| Formula | Case | Functional | Remark | Result |
|---|---|---|---|---|
| α-cristobalite SiO2(101) with 4.9 Si-H per nm² | etch step (*O)3SiH + HCl(g) → (*O)3SiCl + H2(g) (HCl replacing H), lateral cell size: 1.63 nm² | transition-state theory on r2SCAN+rVV10 | this method missed its lab check on barriers | log base 10 of the number of barrier crossings per second per open site from the gas at 25 °C and 1 Torr -21.6; log base 10 of the number of barrier crossings per second per open site from the gas at 250 °C and 1 Torr -11.2; log base 10 of the number of barrier crossings per second per open site from the gas at 600 °C and 1 Torr -5.5; log10(k/s⁻¹) for barrier crossing from the adsorbed state at 25 °C -16.2; log10(k/s⁻¹) for barrier crossing from the adsorbed state at 250 °C -4.2; log10(k/s⁻¹) for barrier crossing from the adsorbed state at 600 °C 2.2 |
| reaction of SnCl4 with N2H4 to form Sn(NH2NH)Cl3 and HCl in the gas phase | - | transition-state theory with Eckart tunneling on PW6B95-D3(BJ)//ωB97X-D3(BJ) | the same calculation in ωB97M-V missed its lab check on rates | log₁₀ of the second-order rate constant (cm³ molecule⁻¹ s⁻¹) in the infinite-pressure limit at 100 °C -21.7; log₁₀ of the second-order rate constant (cm³ molecule⁻¹ s⁻¹) in the infinite-pressure limit at 200 °C -20.0; log₁₀ of the second-order rate constant (cm³ molecule⁻¹ s⁻¹) in the infinite-pressure limit at 300 °C -18.9; log₁₀ of the second-order rate constant (cm³ molecule⁻¹ s⁻¹) in the infinite-pressure limit at 400 °C -18.1 |
| non-crystalline TiO2 with 4.1 surface OH groups per square nanometer | reaction O-[C4H12NSi]* + TiCl4 → O-TiCl3* + [C4H12NSi]Cl* at a full inhibitor layer of bis(dimethylamino)dimethylsilane (bound by SiMe2(NMe2)2 + H* → SiC4H12N* + C2H7N; 2.0 per nm²), less one molecule per cell,, 1.46 nm² periodic slab model | r2SCAN+rVV10 | not checked against measurements; one patch of a glass that a learned potential made | transition-state energy relative to the separated reactants -0.01 eV; activation energy E_a referenced to the adsorbed state 1.05 eV; ΔE_r for forming the adsorbed products from the non-interacting reactants -0.83 eV |
| non-crystalline HfO2 with 6.7 surface OH groups per square nanometer | reaction O-H* + HfCp2Me2 → O-Hf(C5H5)Me2* + CpH (HfCp2Me2 = bis(cyclopentadienyl)dimethylhafnium) at a full inhibitor layer of aniline (bound by aniline + OH* → C6H6N* + H2O; 4.2 per nm²), less one molecule per cell,, in-plane cell area 1.19 nm², pressure of the gas 10 Pa | transition-state theory on ωB97M-V//r2SCAN+rVV10 | not checked against measurements; a surface atom is drawn up, over an unknown barrier; an unconfirmed saddle; one patch of a glass that a learned potential made; with estimated vibrations | log10(net TOF / s⁻¹) at 150 °C, without competing reactions -27.4; log10(net TOF / s⁻¹) at 250 °C, without competing reactions -22.7; log10(net TOF / s⁻¹) at 350 °C, without competing reactions -19.4 |
| reaction Ir(EtCp)(cod)* → Ir(cyclo[C(CHCH3)CHCHCHCH])(cod)* + H* on Ir(111) precovered with 5.0 O per nm² | 1.61 nm² cell, cod: 1,5-cyclooctadiene | harmonic transition-state theory on RPBE//rev-vdW-DF2 | any barrier to entering the layer is left out; may be too fast, as any rise to the separated fragments isn't counted | log10(reaction probability per collision from the gas) at 300 °C, site blocking by the layer ignored -17.9 |
| amorphous InGaZnO4 (cooled at 270 K/ps) | O atom (bonded to 1 In and 3 Zn; 3.16 Å from the defect) at interstitial H (charge -1; as a hydroxyl; nearest metals Zn at 2.4 Å, Zn at 2.5 Å, Ga at 2.5 Å, Zn at 2.9 Å and Zn at 3.1 Å) | LAK on r2SCAN geometries | such values missed their lab check; a learned potential made the glass; metals trap two of the electrons, and in HSE06 such forms are almost never as stable as charge +1; the sign means little, as η is near 1 | C_Q(¹⁷O) -1.33 MHz |
| gas-phase dissociation Hf(MeCp)Me⁺ → Hf(MeCp)⁺ + CH3 | - | ωB97M-V//ωB97X-D3(BJ) | not checked against measurements; a ground state's spin is unsure; spin-contaminated | D(0 K) 3.04 eV |
| product complex (PC) of Al(CH3)3(g) + SiH(NH2)3(g) → AlH(CH3)2(g) + Si(CH3)(NH2)3(g) | singlet; second reactant: a molecular model of a hydride on nitride; surface modeled: silicon nitride | ωB97M-V//ωB97X-D3(BJ) | not checked against measurements | enthalpy minus the summed enthalpies of the isolated reactants, all at 298 K -117.3 kJ mol⁻¹ |